Task: estimate the r2SCAN+D3(BJ)-ATM result for the (010) surface of ordered Mg0.5Cd0.5S (#26) (21.1-Å-thick slab).
Answer: surface energy σ 0.6 J m-2

Task: estimate the HSE06 result for substitutional silicon on the phosphorus site (Si_P) (site 2 of 2) in Al7P4As3 (#146) (1 in every 12 substituted) (remark: doubtful: it includes the strain energy of another functional's geometry).
Answer: substitution energy E_sub 3.1 eV

Task: estimate the HISS result for Sr2RuRhSi2 (#115).
Answer: electronic DOS in a window of about ±0.4 eV centered on the Fermi energy 0.414 states/eV per atom

Q: What does HSEsol give for the (010) surface of GeO2 (Pna21) (7.2 Å film)?
A: The calculated direct gap Eg,dir is 4.082 eV.
In experiments on bulk GeO2 (rutile, P42/mnm), the optical gap is 5.35 eV (direct-allowed transition).

Task: estimate the r2SCAN result for Ca2Zn3GaGe4 (C222).
Answer: lattice parameter a 6.148 Å, cell length b 6.152 Å and lattice constant c 10.37 Å

Q: What does r2SCAN give for substitutional sodium on the zirconium site (Na_Zr) (17-fold site) in Zr5CSb3 (#193) (1 in every 20 substituted)?
A: The lattice parameter a is 8.440 Å, the lattice constant c is 5.891 Å, the average distance from the dopant site to its 2 nearest neighbors is 2.623 Å and the change in cell volume per atom is 0.811 %.

Task: estimate the HSE06 result for substitutional antimony on the tungsten site (Sb_W) in barium tungstate (BaWO4) (#15) (1 in every 4 substituted) (remark: doubtful: it includes the strain energy of another functional's geometry).
Answer: substitution energy E_sub 7.1 eV

Q: What does r2SCAN give for the (101) surface of SrRhGa (#129) (3.7-Å-thick slab)?
A: The workfunction is 3.2 eV.

Task: estimate the PBEsol result for neutral interstitial copper (Cu_i) in Ag7Cu (#139) (32 atoms per supercell).
Answer: electronic DOS in a window of about ±0.4 eV centered on the Fermi energy 0.277 states/eV per atom

Task: estimate the rMS-RPBEl result for the (001) surface of SrCaAuN (#63) (9.8-Å-thick slab) (remark: doubtful: it includes the strain energy of another functional's geometry).
Answer: surface energy σ 0.5 J m-2

Task: estimate the optPBE-vdW result for substitutional platinum on the iridium site (Pt_Ir) in LaHf2Ir2 (#139) (5.56% Pt-doped).
Answer: electronic DOS in a window of about ±0.4 eV centered on the Fermi energy 0.804 states/eV per atom

Task: estimate the r2SCAN result for the (010) surface of TiTaMo4 (#65) (9.5-Å-thick slab).
Answer: surface energy σ 4.1 J m-2

Q: What does MACE-MPA-0 (machine-learned potential) give for Y2NiPd7P4 (#2) (dopants close together)?
A: The defect–defect interaction energy (negative if attractive) is 0.011 eV.

Task: estimate the r2SCAN+D3(BJ) result for a 2D sheet of AuInTe2 (#49) (1-layer).
Answer: ionization energy 5.8 eV

Task: estimate the r2SCAN result for neutral indium on the arsenic site (In_As) (site 3 of 3) in In4AlP2As3 (#44) (30 atoms per supercell).
Answer: average outward relaxation of the first-neighbor shell around the defect 0.127 Å and largest atomic shift in the host crystal 0.212 Å

Task: estimate the r2SCAN result for neutral interstitial gallium (Ga_i) in GaAl5As4Sb2 (#3) (24 atoms per supercell).
Answer: largest atomic shift in the host crystal 0.180 Å

Q: What does LC-ωPBE give for substitutional arsenic on the phosphorus site (As_P) in BaThP2O8 (#15) (1 in every 8 substituted)?
A: The calculated largest Eg near the Fermi energy is 13.07 eV and the calculated HOMO-LUMO gap is 13.07 eV.

Task: estimate the HISS+SOC result for the (101) surface of HgGa2Po4 (#121) (16.5-Å-thick slab).
Answer: electron affinity 4.1 eV

Q: What does HSE06 give for substitutional zirconium on the vanadium site (Zr_V) in VNbCSn (#164) (1 in every 8 substituted)?
A: The electronic DOS in a window of about ±0.4 eV centered on the Fermi energy is 0.387 states/eV per atom.

Q: What does BLYP give for substitutional ruthenium on the platinum site (Ru_Pt) in Pt2B (#194) (1 in every 16 substituted)?
A: The electronic DOS in a window of about ±0.4 eV centered on the Fermi energy is 0.506 states/eV per atom.

Q: What does WC give for Fe2MnSnN (#123)?
A: The electronic DOS in a window of about ±0.4 eV centered on the Fermi energy is 0.948 states/eV per atom, the DOS spin polarization near EF is -8.85 % and the highest spin magnetic moment among all atomic sites is 2.056 μ_B.

Task: estimate the r2SCAN result for the (110) surface of half-Heusler ZrNiBi (8.8-Å-thick slab).
Answer: electronic DOS in a window of about ±0.2 eV centered on the Fermi energy 0.482 states/eV per atom

Task: estimate the PET-OMat-S (machine-learned potential) result for TiPtAg (P2/m).
Answer: volume per atom 16 Å³ per atom

Q: What does PBEsol give for the (110) surface of YAg2In (Fm-3m) (4.9 Å film)?
A: The workfunction is 3.8 eV.